Calculated properties

crystal  system  method  remark  segregation energy relative to a substitutional site in bulk Si (negative = favorable segregation) [eV]
Cu substituting for Si at the Σ13 (510)[001] symmetric tilt grain boundary in diamond-cubic Si  substituting on the most compressed Si site, charge 0, one solute atom per 1.51 nm²  DFT (r2SCAN)  not checked against measurements  -0.49